First-principles data

1. InGaZnO4 (P2/m), zinc on the indium site (Zn_In), Ga and Zn ordered in rows, charge 0, spin 1/2, on the In site with 6 O at a mean 2.19 Å, about C2h symmetry, nucleus: Zn with 4 O at 1.97 to 2.00 Å, 2.0 Å from the atom with the most spin, mean of 4 alike: DD-PBE0 on HSE06 geometries (remark: the isotropic part lacks core polarization) isotropic hyperfine coupling constant of ⁶⁷Zn -9.39 MHz, ⁶⁷Zn anisotropic hyperfine constant b (A∥ = a + 2b) 1.27 MHz
2. ZnO, silver atom occupying a zinc lattice site (Ag_Zn), charge +1, spin 1, about Cs symmetry, nucleus: Zn with 4 O at 1.95 to 1.99 Å, 3.17 Å from the atom with the most spin, mean of 2 alike: PBEsol on HSE06 geometries (remark: the isotropic part lacks core polarization) isotropic hyperfine coupling constant of ⁶⁷Zn -3.36 MHz, ⁶⁷Zn anisotropic hyperfine constant b (A∥ = a + 2b) -0.80 MHz
3. Si, antimony at a substitutional site adjacent to zinc at a substitutional site (Sb_Si–Zn_Si), charge 0, spin 1/2, about Cs symmetry, nucleus: Zn with 3 Si at 2.32 to 2.40 Å and 1 Sb at 2.57 Å, part of the defect, 2.39 Å from the atom with the most spin: DD-PBE0 on HSE06 geometries (remark: probably depends on the cell's size; the isotropic part lacks core polarization) isotropic hyperfine coupling constant of ⁶⁷Zn -13.6 MHz, ⁶⁷Zn anisotropic hyperfine constant b (A∥ = a + 2b) 9.03 MHz